Calculations on Hf3TaSi8 (C222) with r²SCAN yield an average DOS within approximately ±0.4 eV of the Fermi level of 0.225 states/eV per atom.

With r²SCAN, we obtain for Ag3Bi2AsSe6 (P-3m1) (on the lattice of Ag3Bi2SbSe6) (remark: doubtful) an average DOS within approximately ±0.4 eV of the Fermi level of 0.062 states/eV per atom.

With optB88-vdW, we obtain for TiCoSi (Pnma) (+1.5% uniaxial strain along [010]) an average DOS within approximately ±0.4 eV of the Fermi level of 0.819 states/eV per atom.

Calculations on MoReS2Te2 (Pm) with PBE+D3(BJ) (remark: doubtful: the average over energy may be far from the value at the Fermi level itself, and can even change the other way) yield an average DOS within approximately ±0.4 eV of the Fermi level of 0.222 states/eV per atom.

Calculations on NbMn2 (P63/mmc) (no spin) with PBEsol yield an average DOS within approximately ±0.4 eV of the Fermi level of 1.506 states/eV per atom.

With SCAN, we obtain for MnPd (C2/m) (at 6 GPa) an average DOS within approximately ±0.4 eV of the Fermi level of 0.527 states/eV per atom and a maximum site-projected spin moment of 3.884 Bohr magnetons. In the lab, MnPd (P4/mmm) at ambient pressure shows an ordered moment of 4.4 μB (for Mn, neutron diffraction).

Calculations on CoPtNi2Si4 (P21/m) (+1.6% biaxial strain in the (001) plane) with PBE yield an average DOS within approximately ±0.4 eV of the Fermi level of 0.311 states/eV per atom, an E_strain of 5.993 meV/atom and a mean in-plane stress σ∥ (positive = tensile) of 4.561 GPa.

With LAK, we obtain for B2NAs (P3m1) (on the lattice of B2NP) an average DOS within approximately ±0.4 eV of the Fermi level of 0.208 states/eV per atom.

Calculations on Ruddlesden–Popper Sr3Ir2O7 (Ccce) (-1% uniaxial strain along [100]) with PBEsol (remark: doubtful) yield an average DOS within approximately ±0.4 eV of the Fermi level of 0.512 states/eV per atom.

With PBE, we obtain for NiCo2Se4 (Fd-3m) an average DOS within approximately ±0.4 eV of the Fermi level of 0.535 states/eV per atom.

Calculations on WMoN2 (P3m1) (P3m1 order with 6% unlike pairs) with rSCAN yield an average DOS within approximately ±0.4 eV of the Fermi level of 0.363 states/eV per atom.

Calculations on Fe9Pt2Ge (Cmmm) with PBE yield an average DOS within approximately ±0.4 eV of the Fermi level of 0.970 states/eV per atom, a spin polarization around the Fermi energy of -39.50 % and a maximum site-projected spin moment of 2.652 Bohr magnetons.

Calculations on VCo6Ge3Si3 (P6mm) with PBEsol yield an average DOS within approximately ±0.4 eV of the Fermi level of 0.758 states/eV per atom, a spin polarization around the Fermi energy of 2.06 % and a maximum site-projected spin moment of 0.572 Bohr magnetons.

Calculations on Nb3ReS8 (P-6m2) (at 1.5 GPa) with PBE+D3(BJ) yield an average DOS within approximately ±0.4 eV of the Fermi level of 0.662 states/eV per atom.

Calculations on TaNbCN (Cm) (Cm order with 75% unlike pairs) with PW91 yield an average DOS within approximately ±0.4 eV of the Fermi level of 0.500 states/eV per atom.

With PBE, we obtain for TiSnS2Se2 (Cm) (-1.2% uniaxial strain along [100]) (remark: doubtful: the average over energy may be far from the value at the Fermi level itself, and can even change the other way) an average DOS within approximately ±0.4 eV of the Fermi level of 0.262 states/eV per atom.

Calculations on MoVS4 (P-3m1) (-1% uniaxial strain along [1-100]) with LDA yield an average DOS within approximately ±0.4 eV of the Fermi level of 0.388 states/eV per atom and a maximum site-projected spin moment of 0.000 Bohr magnetons.

With LDA, we obtain for Pd2CuSn (P3m1) (at 8 GPa) an average DOS within approximately ±0.4 eV of the Fermi level of 0.491 states/eV per atom.

Calculations on YMo6S8 (R-3) with PBEsol (remark: doubtful) yield an average DOS within approximately ±0.4 eV of the Fermi level of 0.275 states/eV per atom.

With rev-vdW-DF2, we obtain for CuZn6O7 (R3m) (remark: doubtful) an average DOS within approximately ±0.4 eV of the Fermi level of 0.211 states/eV per atom.

Calculations on CdCrO2 (Cmmm) with PBE yield an average DOS within approximately ±0.4 eV of the Fermi level of 0.239 states/eV per atom and a spin polarization around the Fermi energy of -23.81 %.

Calculations on WMoTe4 (Pm) (+3% shear strain between [010] and [001]) with LDA yield an average DOS within approximately ±0.4 eV of the Fermi level of 0.337 states/eV per atom.

Calculations on RbTe2O6 (Fd-3m) (on the lattice of KTe2O6) with r²SCAN yield an average DOS within approximately ±0.4 eV of the Fermi level of 0.059 states/eV per atom.

Calculations on CuCo2S4 (copper cobalt sulfide) (Fd-3m) with LDA yield an average DOS within approximately ±0.4 eV of the Fermi level of 0.433 states/eV per atom.